Simulation summary

Compound, Symmetry, Case, Theory, Remark, Result
Al5AsInN5, "P3m1, #156", -, DFT (PBEsol), -, D(E) averaged from about 0.4 eV below to about 0.4 eV above E_F 0.126 states/eV per atom; VRH shear modulus G 53.11 GPa; isotropic Young's modulus in the Voigt–Reuss–Hill (VRH) scheme 141.2 GPa; elastic tensor component C11 222.6 GPa; elastic tensor component C12 82.58 GPa; elastic tensor component C13 111.3 GPa
Co3Ni2Si10, C2/m, -1.5% biaxial strain in the (001) plane, DFT (PBEsol), -, D(E) averaged from about 0.4 eV below to about 0.4 eV above E_F 0.196 states/eV per atom; total energy per atom referenced to zero strain 5.608 meV atom⁻¹; average of the two in-plane principal stresses (tension taken as positive) -4.768 GPa
Mo2Re2SSe7, "P3m1, #156", at p = 2 GPa, rev-vdW-DF2, -, D(E) averaged from about 0.4 eV below to about 0.4 eV above E_F 0.551 states/eV per atom
CrMoN6Ti4, "C2/m, #12", +3.6% axial strain in the [100] direction, DFT (PBEsol), -, D(E) averaged from about 0.4 eV below to about 0.4 eV above E_F 0.464 states/eV per atom; spin polarization near the Fermi level 6.79 %; largest on-site spin moment 1.881 μ_B; total energy per atom referenced to zero strain 13.44 meV atom⁻¹; longitudinal stress in uniaxial tension (+) or compression (−) 12.71 GPa
CaMg4Sc, P-6m2, -, DFT (PBEsol), doubtful, D(E) averaged from about 0.4 eV below to about 0.4 eV above E_F 0.936 states/eV per atom
N7Ti4V3, "C2/m, #12", -, DFT (PBEsol), -, D(E) averaged from about 0.4 eV below to about 0.4 eV above E_F 0.485 states/eV per atom
Hf2IrSi8Ti5, "Pm, #6", +2.4% biaxial strain parallel to (010), DFT (PBEsol), -, D(E) averaged from about 0.4 eV below to about 0.4 eV above E_F 0.500 states/eV per atom; total energy per atom referenced to zero strain 13.42 meV atom⁻¹; average of the two in-plane principal stresses (tension taken as positive) 5.760 GPa
BrCd2Sb, "P3m1, #156", at p = 8 GPa, DFT-LDA, -, D(E) averaged from about 0.4 eV below to about 0.4 eV above E_F 0.210 states/eV per atom
MoSe9W2, "Cmmm, #65", -, DFT (PBE), -, D(E) averaged from about 0.4 eV below to about 0.4 eV above E_F 0.825 states/eV per atom
CoPW, "Pnma, #62", +1.5% biaxial strain parallel to (001), WC, -, D(E) averaged from about 0.4 eV below to about 0.4 eV above E_F 0.615 states/eV per atom; total energy per atom referenced to zero strain 7.972 meV atom⁻¹; average of the two in-plane principal stresses (tension taken as positive) 6.935 GPa
δ-MoN, P63mc, -, PW91, -, D(E) averaged from about 0.4 eV below to about 0.4 eV above E_F 0.391 states/eV per atom
Hf3TiAl2C2, P3m1, -, r2SCAN+rVV10, -, D(E) averaged from about 0.4 eV below to about 0.4 eV above E_F 0.309 states/eV per atom
Ga2Pt2ScTa, "Pmc2_1, #26", -, DFT (PBEsol), -, D(E) averaged from about 0.4 eV below to about 0.4 eV above E_F 0.625 states/eV per atom
SSe2TeTi2, "P3m1, #156", -, DFT-LDA, -, D(E) averaged from about 0.4 eV below to about 0.4 eV above E_F 0.620 states/eV per atom
C2GaV, "P3m1, #156", -1% biaxial strain parallel to (0001), DFT (PBEsol), "doubtful: the average over energy may be far from the value at the Fermi level itself, and can even change the other way", D(E) averaged from about 0.4 eV below to about 0.4 eV above E_F 0.353 states/eV per atom
C2NbTa, "P-3m1, #164", -, DFT-LDA, -, D(E) averaged from about 0.4 eV below to about 0.4 eV above E_F 0.329 states/eV per atom
BCoFe, "Cm, #8", -, DFT (PBE), -, D(E) averaged from about 0.4 eV below to about 0.4 eV above E_F 0.843 states/eV per atom; spin polarization near the Fermi level -35.22 %; largest on-site spin moment 2.112 μ_B
NbS7SeW3, "P3m1, #156", -, rev-vdW-DF2, -, D(E) averaged from about 0.4 eV below to about 0.4 eV above E_F 0.210 states/eV per atom
Al5CdCu3Mn3, "P4mm, #99", -, WC, -, D(E) averaged from about 0.4 eV below to about 0.4 eV above E_F 0.473 states/eV per atom; spin polarization near the Fermi level -23.63 %; largest on-site spin moment 2.604 μ_B
AsBInP, "Pmm2, #25", -, DFT (PBEsol), -, D(E) averaged from about 0.4 eV below to about 0.4 eV above E_F 0.138 states/eV per atom; relative energy vs. Pm ordering -2.579 meV atom⁻¹
HfTaAl3C4, P-6m2, -, DFT-LDA, -, D(E) averaged from about 0.4 eV below to about 0.4 eV above E_F 0.133 states/eV per atom
Co2Ni2Si5Ti3, "Pmm2, #25", "(001) biaxial strain, ε_∥ = +3%, ε_⊥ = 0", r2SCAN meta-GGA, -, D(E) averaged from about 0.4 eV below to about 0.4 eV above E_F 0.421 states/eV per atom
Hf3N8Si3, "R-3m, #166", -, DFT (PBE), doubtful, D(E) averaged from about 0.4 eV below to about 0.4 eV above E_F 0.046 states/eV per atom
Co3W, "Pmmm, #47", "AFM, alternating (110) planes", DFT (PBE), -, D(E) averaged from about 0.4 eV below to about 0.4 eV above E_F 1.281 states/eV per atom; largest on-site spin moment 0.972 μ_B